compound & system & functional & remark & result \\
\hline
amorphous ternary oxide containing indium and zinc in a mole ratio of 1 to 1 & O atom (bonded to 2 In and 2 Zn; 2.96 Å from the defect) at an O vacancy with one H 2.3 Å away (charge -1; as H on metal; the missing O was bonded to 1 In and 3 Zn; the metals nearest to the vacant site are In at 1.9 Å, Zn at 2.0 Å, Zn at 2.2 Å, Zn at 2.2 Å and In at 3.0 Å) & HSE06 on r²SCAN geometries & such values missed their lab check; a learned potential made the glass; it may ionize in a larger cell; metals trap two of the electrons, and in HSE06 such forms are almost never as stable as charge +1 & electric quadrupole coupling constant C_Q of the O-17 nucleus 3.11 MHz \\
amorphous indium gallium zinc oxide with an atomic ratio of In:Ga:Zn = 1:1:2 & O atom (bonded to 2 In, 1 Ga and 1 Zn at 1.88 to 2.22 Å), defect-free, quenched sample 7 & HSE06 on r²SCAN geometries & such values missed their lab check; a learned potential made the glass & electric quadrupole coupling constant C_Q of the O-17 nucleus -2.19 MHz \\
amorphous indium gallium zinc oxide with an atomic ratio of In:Ga:Zn = 4:1:1 & O atom (bonded to 4 In; 3.00 Å from the defect) at interstitial H (charge -1; as H on metal; nearest metals In at 1.8 Å, In at 3.1 Å, In at 3.4 Å, In at 3.5 Å and In at 3.5 Å) & r2SCAN & such values missed their lab check; a learned potential made the glass; usually not the lowest form at this charge & electric quadrupole coupling constant C_Q of the O-17 nucleus 1.41 MHz; EFG asymmetry parameter η 0.27 \\
amorphous Ga2O3 & O atom (bonded to 3 Ga; 3.33 Å from the defect) at an O vacancy (charge +2; the missing O was bonded to 3 Ga; nearest metals Ga at 1.9 Å, Ga at 2.1 Å, Ga at 2.4 Å, Ga at 3.5 Å and Ga at 3.5 Å) & r2SCAN & such values missed their lab check; a learned potential made the glass & electric quadrupole coupling constant C_Q of the O-17 nucleus 5.64 MHz; EFG asymmetry parameter η 0.29 \\
amorphous indium gallium zinc oxide with an atomic ratio of In:Ga:Zn = 1:3:2 & O atom (bonded to 3 Ga; 1.78 Å from the defect) at an O vacancy (charge +2; the missing O was bonded to 3 Ga; nearest metals Ga at 1.9 Å, Ga at 2.1 Å, Ga at 2.4 Å, Ga at 3.3 Å and Ga at 3.3 Å) & r2SCAN & such values missed their lab check; a learned potential made the glass; includes a lasting rearrangement of the glass & electric quadrupole coupling constant C_Q of the O-17 nucleus 5.99 MHz; EFG asymmetry parameter η 0.03 \\
amorphous indium gallium zinc oxide with an atomic ratio of In:Ga:Zn = 2:3:1 & O atom (bonded to 1 In and 2 Ga; 2.86 Å from the defect) at interstitial H (charge -1; as a hydroxyl; nearest metals Ga at 2.5 Å, In at 2.6 Å, In at 2.7 Å, In at 3.0 Å and In at 3.2 Å) & r2SCAN & such values missed their lab check; a learned potential made the glass; it may ionize in a larger cell; metals trap two of the electrons, and in HSE06 such forms are almost never as stable as charge +1 & electric quadrupole coupling constant C_Q of the O-17 nucleus 5.32 MHz; EFG asymmetry parameter η 0.63 \\
amorphous ternary oxide containing gallium and zinc in a mole ratio of 2 to 1 & O atom (bonded to 2 Ga and 1 Zn; 2.80 Å from the defect) at interstitial H (charge -1; as a hydroxyl; nearest metals Ga at 2.4 Å, Zn at 2.5 Å, Ga at 2.7 Å, Zn at 2.8 Å and Ga at 2.9 Å) & r2SCAN & such values missed their lab check; a learned potential made the glass; metals trap two of the electrons; includes a lasting rearrangement of the glass & electric quadrupole coupling constant C_Q of the O-17 nucleus 4.68 MHz; EFG asymmetry parameter η 0.80 \\
amorphous ternary oxide containing indium and gallium in a mole ratio of 1 to 1 & O atom (bonded to 2 In and 1 Ga; 3.09 Å from the defect) at an O vacancy (charge 0; the missing O was bonded to 3 In and 1 Ga; nearest metals Ga at 1.6 Å, In at 2.1 Å, In at 2.6 Å, In at 2.6 Å and Ga at 3.6 Å) & LAK on r²SCAN geometries & such values missed their lab check; a learned potential made the glass & electric quadrupole coupling constant C_Q of the O-17 nucleus 4.70 MHz \\
amorphous Ga-Zn oxide (Ga:Zn = 1:5) & O atom (bonded to 1 Ga and 2 Zn; 2.69 Å from the defect) at an O vacancy (charge 0; the missing O was bonded to 2 Ga and 1 Zn; nearest metals Ga at 1.3 Å, Ga at 1.5 Å, Zn at 2.6 Å, Zn at 3.1 Å and Zn at 3.1 Å) & LAK on r²SCAN geometries & such values missed their lab check; a learned potential made the glass & electric quadrupole coupling constant C_Q of the O-17 nucleus 4.51 MHz \\
amorphous indium gallium zinc oxide with an atomic ratio of In:Ga:Zn = 10:1:1 & O atom (bonded to 3 In; to 4 In without the defect; 3.84 Å from the defect) at an O vacancy (charge +2; the missing O was bonded to 2 In and 1 Ga; nearest metals Ga at 1.3 Å, In at 2.4 Å, In at 2.5 Å, Zn at 2.9 Å and In at 3.3 Å) & HSE06 on r²SCAN geometries & such values missed their lab check; a learned potential made the glass; includes a lasting rearrangement of the glass & electric quadrupole coupling constant C_Q of the O-17 nucleus 3.46 MHz \\
amorphous ternary oxide containing indium and gallium in a mole ratio of 1 to 2 & O atom (bonded to 3 In and 1 Ga; to 2 In and 1 Ga without the defect; 3.14 Å from the defect) at interstitial H (charge -1; as a hydroxyl; nearest metals Ga at 2.5 Å, Ga at 2.5 Å, Ga at 2.5 Å, Ga at 2.6 Å and In at 2.8 Å) & LAK on r²SCAN geometries & such values missed their lab check; a learned potential made the glass; metals trap two of the electrons, and in HSE06 such forms are almost never as stable as charge +1; includes a lasting rearrangement of the glass & electric quadrupole coupling constant C_Q of the O-17 nucleus -1.21 MHz \\
amorphous indium gallium zinc oxide with an atomic ratio of In:Ga:Zn = 2:1:1 & O atom (bonded to 2 In, 1 Ga and 1 Zn; 2.70 Å from the defect) at an O vacancy (charge +2; the missing O was bonded to 2 Ga and 1 Zn; nearest metals Ga at 1.8 Å, Zn at 1.9 Å, Ga at 2.7 Å, Ga at 2.7 Å and Ga at 3.4 Å) & r2SCAN & such values missed their lab check; a learned potential made the glass & electric quadrupole coupling constant C_Q of the O-17 nucleus 3.06 MHz; EFG asymmetry parameter η 0.69 \\
amorphous ternary oxide containing indium and gallium in a mole ratio of 2 to 1 & O atom (bonded to 2 In and 1 Ga; 3.27 Å from the defect) (the lower in coupling of 2 such) at an O vacancy holding one H (charge -1; as H on metal; the missing O was bonded to 1 In and 2 Ga; nearest metals In at 1.7 Å, Ga at 1.9 Å, Ga at 2.4 Å, In at 3.2 Å and Ga at 3.4 Å) & LAK on r²SCAN geometries & such values missed their lab check; a learned potential made the glass; it may ionize in a larger cell; metals trap two of the electrons, and in HSE06 such forms are almost never as stable as charge +1 & electric quadrupole coupling constant C_Q of the O-17 nucleus 4.32 MHz \\
amorphous ternary oxide containing gallium and zinc in a mole ratio of 5 to 1 & O atom (neighbours Ga at 1.84 Å (which has 4 O), Ga at 1.84 Å (4 O), Zn at 2.06 Å (4 O); 2.35 Å from the defect) at an O vacancy (charge +2; the missing O was bonded to 3 Ga and 1 Zn; nearest metals Zn at 2.3 Å, Ga at 2.4 Å, Ga at 2.5 Å, Ga at 2.6 Å and Ga at 3.2 Å) & LAK on r²SCAN geometries & such values missed their lab check; a learned potential made the glass; includes a lasting rearrangement of the glass & electric quadrupole coupling constant C_Q of the O-17 nucleus 4.90 MHz; EFG asymmetry parameter η 0.24 \\
amorphous indium gallium zinc oxide with an atomic ratio of In:Ga:Zn = 1:2:1 & O atom (bonded to 1 In, 2 Ga and 1 Zn; to 1 In and 2 Ga without the defect; 3.97 Å from the defect) at an O vacancy holding two H (charge +2; as one H on metal and a hydroxyl; the missing O was bonded to 2 Ga and 1 Zn; nearest metals Ga at 1.7 Å, Zn at 2.1 Å, Ga at 2.9 Å, Ga at 3.1 Å and Zn at 3.3 Å) & LAK on r²SCAN geometries & such values missed their lab check; a learned potential made the glass; includes a lasting rearrangement of the glass & electric quadrupole coupling constant C_Q of the O-17 nucleus -3.81 MHz \\
amorphous indium gallium zinc oxide with an atomic ratio of In:Ga:Zn = 5:1:3 & O atom (bonded to 3 In at 2.05 to 2.26 Å), defect-free, quenched sample 5 & r2SCAN & such values missed their lab check; a learned potential made the glass & electric quadrupole coupling constant C_Q of the O-17 nucleus 4.77 MHz; EFG asymmetry parameter η 0.78 \\
amorphous ternary oxide containing indium and zinc in a mole ratio of 2 to 1 & O atom (bonded to 4 In; 2.74 Å from the defect) at an O vacancy (charge +2; the missing O was bonded to 3 In; nearest metals In at 2.3 Å, In at 2.7 Å, In at 2.8 Å, Zn at 2.9 Å and Zn at 3.0 Å) & LAK on r²SCAN geometries & such values missed their lab check; a learned potential made the glass; includes a lasting rearrangement of the glass; the sign means little, as η is near 1 & electric quadrupole coupling constant C_Q of the O-17 nucleus 1.66 MHz \\
amorphous ternary oxide containing gallium and zinc in a mole ratio of 1 to 1 & O atom (bonded to 2 Ga and 1 Zn; 2.67 Å from the defect) at an O vacancy (charge 0; the missing O was bonded to 1 Ga and 3 Zn; nearest metals Zn at 1.5 Å, Zn at 1.6 Å, Zn at 1.9 Å, Ga at 1.9 Å and Zn at 3.7 Å) & HSE06 on r²SCAN geometries & such values missed their lab check; a learned potential made the glass & electric quadrupole coupling constant C_Q of the O-17 nucleus 5.09 MHz \\
amorphous indium gallium zinc oxide with an atomic ratio of In:Ga:Zn = 2:1:3 & O atom (bonded to 4 Zn; 2.77 Å from the defect) at an O vacancy holding one H (charge -1; as H on metal; the missing O was bonded to 1 In and 2 Zn; nearest metals Zn at 1.2 Å, In at 1.8 Å, Zn at 2.0 Å, Zn at 3.2 Å and Zn at 3.3 Å) & HSE06 on r²SCAN geometries & such values missed their lab check; a learned potential made the glass; it may ionize in a larger cell; metals trap two of the electrons, and in HSE06 such forms are almost never as stable as charge +1 & electric quadrupole coupling constant C_Q of the O-17 nucleus 2.08 MHz \\
amorphous InGaZnO4 (cooled at 3 K/ps) & O atom (bonded to 1 In and 2 Ga; 3.35 Å from the defect) at interstitial H (charge +1; as a hydroxyl; nearest metals In at 2.6 Å, In at 2.6 Å, In at 2.6 Å, Zn at 2.7 Å and Zn at 3.0 Å) & HSE06 on r²SCAN geometries & such values missed their lab check; a learned potential made the glass & electric quadrupole coupling constant C_Q of the O-17 nucleus 5.62 MHz \\
amorphous indium gallium zinc oxide with an atomic ratio of In:Ga:Zn = 1:4:1 & O atom (bonded to 1 In, 2 Ga and 1 Zn; 3.22 Å from the defect) at interstitial H (charge +1; as a hydroxyl; nearest metals Ga at 2.4 Å, In at 2.7 Å, Ga at 3.0 Å, Zn at 3.1 Å and Ga at 3.4 Å) & HSE06 on r²SCAN geometries & such values missed their lab check; a learned potential made the glass & electric quadrupole coupling constant C_Q of the O-17 nucleus -1.81 MHz \\
amorphous indium gallium zinc oxide with an atomic ratio of In:Ga:Zn = 3:1:1 & O atom (bonded to 3 In at 2.08 to 2.13 Å) (the lower in coupling of 2 such), defect-free, quenched sample 8 & r2SCAN & such values missed their lab check; a learned potential made the glass & electric quadrupole coupling constant C_Q of the O-17 nucleus 4.94 MHz; EFG asymmetry parameter η 0.78 \\
amorphous indium gallium zinc oxide with an atomic ratio of In:Ga:Zn = 3:2:1 & O atom (bonded to 1 In and 2 Ga at 1.86 to 2.26 Å), defect-free, quenched sample 7 & HSE06 on r²SCAN geometries & such values missed their lab check; a learned potential made the glass & electric quadrupole coupling constant C_Q of the O-17 nucleus 4.60 MHz \\
amorphous ternary oxide containing indium and gallium in a mole ratio of 1 to 5 & O atom (bonded to 3 Ga at 1.86 to 1.89 Å), defect-free, quenched sample 7 & HSE06 on r²SCAN geometries & such values missed their lab check; a learned potential made the glass & electric quadrupole coupling constant C_Q of the O-17 nucleus 4.64 MHz \\